monoclinic K2SnP2O7 in P21/c / r2SCAN / electrons per atom (filled shells, K 3p): 6.0 / band centre from the valence band top (filled shells, K 3p): -11.63 eV / electrons per atom (filled shells, Sn 5s): 1.6 / band centre from the valence band top (filled shells, Sn 5s): -3.25 eV / electrons per atom (filled shells, Sn 5p): 1.1 / band centre from the valence band top (filled shells, Sn 5p): -3.02 eV
orthorhombic CsInSiO4 in Imm2 / r2SCAN / volume: 19 Å³/atom